{"formula": "SnTe", "sg": "Cmcm, No. 63", "xc": "r2SCAN with spin-orbit coupling", "inversion energy by r2SCAN (negative if inverted) [eV]": 1.27}
{"formula": "Pb2CaAs2", "sg": "R-3m, No. 166", "xc": "r2SCAN with spin-orbit coupling", "inversion energy by r2SCAN (negative if inverted) [eV]": -0.32}
{"formula": "GaYI", "sg": "R-3m, No. 166", "xc": "r2SCAN with spin-orbit coupling", "inversion energy by r2SCAN (negative if inverted) [eV]": 0.92}
{"formula": "LiCdAs", "sg": "P4/nmm", "xc": "r2SCAN with spin-orbit coupling", "inversion energy by r2SCAN (negative if inverted) [eV]": 0.42}
{"formula": "SbCO2I3", "sg": "P4/mmm, No. 123", "xc": "r2SCAN with spin-orbit coupling", "inversion energy by r2SCAN (negative if inverted) [eV]": -1.10}
{"formula": "RbNa2Au3Bi2", "sg": "R-3m", "xc": "r2SCAN with spin-orbit coupling", "inversion energy by r2SCAN (negative if inverted) [eV]": -0.32}
{"formula": "In2AgAsSe2", "sg": "R3m, No. 160", "xc": "r2SCAN with spin-orbit coupling", "inversion energy by r2SCAN (negative if inverted) [eV]": -0.20}
{"formula": "WI6", "sg": "R-3, No. 148", "xc": "r2SCAN with spin-orbit coupling", "inversion energy by r2SCAN (negative if inverted) [eV]": -0.38}
{"formula": "TlSbTe2", "sg": "R-3m", "xc": "r2SCAN with spin-orbit coupling", "inversion energy by r2SCAN (negative if inverted) [eV]": -0.05}
{"formula": "CdKAs", "sg": "P4/nmm, No. 129", "xc": "r2SCAN with spin-orbit coupling", "inversion energy by r2SCAN (negative if inverted) [eV]": 0.58}
{"formula": "rhombohedral Bi2Te3", "xc": "r2SCAN with spin-orbit coupling", "inversion energy by r2SCAN (negative if inverted) [eV]": -0.23}
{"formula": "Pb2YBa2Li", "sg": "P-4m2, No. 115", "xc": "r2SCAN with spin-orbit coupling", "inversion energy by r2SCAN (negative if inverted) [eV]": 0.01}